Pd2AgB (palladium silver boride) (R3m, no. 160) by r2SCAN => formation energy from the elements -0.14 eV atom⁻¹
Y12Si5S28 (P1, no. 1) by r2SCAN => formation energy from the elements -1.85 eV atom⁻¹
Mg2Pt8Sb (magnesium platinum antimonide) (P4/mmm, no. 123) by r2SCAN => formation energy from the elements -0.56 eV atom⁻¹
Sc4RhIr intermetallic (C2/c, no. 15) by r2SCAN => formation energy from the elements -0.75 eV atom⁻¹
ZrMnSi (Pnma) by r2SCAN => formation energy from the elements -0.77 eV atom⁻¹
Ca3MnN3 (calcium manganese nitride) (P63/m, no. 176) by r2SCAN => formation energy from the elements -1.02 eV atom⁻¹
YSc4Mg5 intermetallic (P4/mmm, no. 123) by r2SCAN => formation energy from the elements -0.05 eV atom⁻¹
Cs2Rb2ZnAs2 (R-3m) by r2SCAN+rVV10 => formation energy from the elements -0.57 eV atom⁻¹
LaCu2F8 (C2) by r2SCAN => formation energy from the elements -2.67 eV atom⁻¹
Ce4Pd10In21 intermetallic (C2/m, no. 12) by r2SCAN => formation energy from the elements -0.62 eV atom⁻¹
L21 Pd2TiIn by r2SCAN => formation energy from the elements -0.62 eV atom⁻¹
Y10CoZn3 (P63/mmc) by r2SCAN => formation energy from the elements -0.18 eV atom⁻¹
Ca4Sn2N (I41/amd) by r2SCAN => formation energy from the elements -0.86 eV atom⁻¹
Au6AlBi intermetallic (P4/mmm, no. 123) by r2SCAN => formation energy from the elements -0.09 eV atom⁻¹
Fe3Co4Ga intermetallic (P4/mmm, no. 123) by r2SCAN => formation energy from the elements -0.24 eV atom⁻¹
Mg8PdSi2 (magnesium palladium silicide) (C2/m, no. 12) by r2SCAN => formation energy from the elements -0.17 eV atom⁻¹